{"formula": "B-Ta2O5", "case": "nitrogen substituting for oxygen, Wyckoff position 8f, coordinated by 2 Ta at 1.92 Å on average", "xc": "r²SCAN with HSE06 band edges", "remark": "such peaks were too low in GaN; this method missed its lab check on levels", "emission peak if radiative (electron capture at charge 0) [eV]": 1.73}
{"formula": "c-In2O3", "case": "germanium–fluorine defect pair (Ge_In–F_i), ground-state configuration in each charge state", "xc": "HSE06", "remark": "not checked against measurements", "lowest principal value of the elastic dipole (positive if it expands the crystal) (charge 0) [eV]": -9.6, "middle principal value of the elastic dipole (positive if it expands the crystal) (charge 0) [eV]": -4.1, "highest principal value of the elastic dipole (positive if it expands the crystal) (charge 0) [eV]": -0.2}
{"formula": "InGaZnO4 in the amorphous state", "case": "O atom (bonded to 2 Ga and 1 Zn; to 2 Ga and 2 Zn without the defect; 3.64 Å from the defect) at interstitial H (charge +1; as a hydroxyl; nearest metals Ga at 2.4 Å, Zn at 2.4 Å, Zn at 2.5 Å, Zn at 2.8 Å and Ga at 2.9 Å)", "xc": "r2SCAN", "remark": "not checked against measurements; a learned potential made the glass; without the cell's charged background, about 0.2 eV higher per unit of positive charge; with the core hole its sign may differ", "initial-state O 1s binding-energy shift (relative to its element's mean in the defect-free film) [eV]": 0.11, "initial-state O 1s binding-energy shift (relative to the same atom without the defect) [eV]": -0.14}
{"formula": "aqueous cleavage of the Si-N bond of Si(OH)3-NHSiH3 (a cluster model of silicon nitride) by water (helped by NH4⁺)", "case": "3 additional explicit H₂O, etchant at 1 mol L⁻¹, associative reaction path", "xc": "ωB97M-V/SMD//B3LYP-D4", "remark": "this method missed its lab check", "electronic energy of the reactant complex relative to the separated reactants [kJ/mol]": -44.8, "electronic energy of the first transition state relative to the separated reactants (Si-O forms and H transfer) [kJ/mol]": 7.3, "electronic energy of the first intermediate relative to the separated reactants (adduct) [kJ/mol]": -11.0, "electronic energy of the second transition state relative to the separated reactants (2 H transfers) [kJ/mol]": 0.2, "electronic energy of the second intermediate relative to the separated reactants (adduct) [kJ/mol]": -52.2, "electronic energy of the third transition state relative to the separated reactants (Si-N breaks) [kJ/mol]": -38.5}
{"formula": "the aqueous cleavage of the Sn-O bond of Sn(OH)3-OSn(OH)3 (a cluster model of SnO2) by OH⁻", "case": "no further explicit waters, etchant at 1 mol/L, hydrolysis", "xc": "ωB97M-V/C-PCM//B3LYP-D4", "remark": "this method missed its lab check; includes the metal's uptake of water; the metal may hold too few waters; with so few waters the separated reactants lie too high, so the etchant seems too reactive; forms with a further bridge, which can be much lower, were left out", "Gibbs energy of the reactant complex relative to the separated reactants (25 °C) [kJ/mol]": -164.6, "Gibbs energy of the transition state relative to the separated reactants (Sn-O breaks, 25 °C) [kJ/mol]": -52.6, "Gibbs energy of the product complex relative to the separated reactants (25 °C) [kJ/mol]": -67.3}
{"formula": "amorphous HfO2/amorphous InGaZnO4 heterostructure", "case": "interface no. 2", "xc": "HSE06", "remark": "one small model of the interface; this method missed its lab check", "valence band offset (VBM of amorphous InGaZnO4 less that of amorphous HfO2) [eV]": -0.53, "conduction band offset (CBM of amorphous HfO2 less that of amorphous InGaZnO4) [eV]": 3.46}
{"formula": "In-Zn-O in the amorphous phase (In:Zn at. ratio 1:1)", "case": "O atom (bonded to 3 In and 1 Zn; 3.66 Å from the defect) at interstitial H (charge -1; as a hydroxyl; nearest metals In at 2.3 Å, In at 2.7 Å, Zn at 2.8 Å, In at 2.8 Å and Zn at 3.0 Å)", "xc": "r2SCAN", "remark": "not checked against measurements; a learned potential made the glass; it may ionize in a larger cell; metals trap two of the electrons, and in HSE06 such forms are almost never as stable as charge +1; includes a lasting rearrangement of the glass; without the cell's charged background, about 0.2 eV higher per unit of positive charge; with the core hole its sign may differ", "initial-state O 1s binding-energy shift (relative to its element's mean in the defect-free film) [eV]": -0.04, "initial-state O 1s binding-energy shift (relative to the same atom without the defect) [eV]": -0.17}
{"formula": "In-Zn-O in the amorphous phase (In:Zn at. ratio 5:1)", "case": "O atom (bonded to 4 In; to 3 In without the defect; 2.65 Å from the defect) at interstitial H (charge -1; as H on metal; nearest metals In at 1.8 Å, In at 2.6 Å, In at 2.7 Å, In at 3.0 Å and In at 3.1 Å)", "xc": "LAK on r²SCAN geometries", "remark": "such values missed their lab check; a learned potential made the glass; usually not the lowest form at this charge", "quadrupole coupling C_Q of ¹⁷O [MHz]": -2.71}
{"formula": "MoBr4(g) + 2 CH3CH(CH3)OH(g) → Mo(s) + 2 CH3C(CH3)O(g) + 4 HBr(g)", "xc": "CCSD(T) with measured sublimation enthalpies", "reaction enthalpy at 298 K [eV]": 1.07}
{"formula": "Al(Me-amd)(CH3)2 on CoAl(110) terminated by both Al and Co", "case": "Me-amd: N,N'-dimethylacetamidinate", "xc": "rev-vdW-DF2", "remark": "a bond is so stretched that an adsorbate may be little more than its pieces", "C-H bond length within the adsorbate [Å]": 1.20, "longest Al-N bond length within the adsorbate [Å]": 2.06, "longest C-N bond length within the adsorbate [Å]": 1.47, "C-C bond length within the adsorbate [Å]": 1.49}
{"formula": "tin-doped SiGe (F-43m) with a dopant concentration of 7.3×10²⁰ atoms/cm³ (3.12% of the silicon replaced)", "case": "ordered alloy phase, periodic dopants in the neutral charge state, undoped r2SCAN lattice vectors, spin-orbit effects omitted", "xc": "r2SCAN", "remark": "not checked against measurements", "shift of the valence band edge on doping (aligned at the host's cores) [eV]": 0.033, "spectral weight kept by the valence band edge [%]": 98, "share of the valence band edge on Sn [%]": 3.3, "shift of the conduction band edge on doping (aligned at the host's cores) [eV]": 0.000, "spectral weight kept by the conduction band edge [%]": 98, "share of the conduction band edge on Sn [%]": 1.7}
{"formula": "amorphous HfO2 film surface with an areal OH density of 6.7/nm²", "case": "reaction Ru(tmm)(CO)3 → Ru(tmm)(CO)2* + CO (Ru(tmm)(CO)3 = tricarbonyl(trimethylenemethane)ruthenium) at a full inhibitor layer of bis(dimethylamino)dimethylsilane (bound by SiMe2(NMe2)2 + H* → SiC4H12N* + C2H7N; 1.7 per nm²), less one molecule per cell,, 1.19 nm² supercell", "xc": "r²SCAN+rVV10", "remark": "a spectator ligand has slipped on or left its metal; one patch of a glass that a learned potential made", "Bader charge of the reacting O atom at the transition state [e]": -1.35, "Bader charge of the reacting Ru atom at the transition state [e]": 0.94, "Bader charge of the reacting C atom at the transition state [e]": 1.15}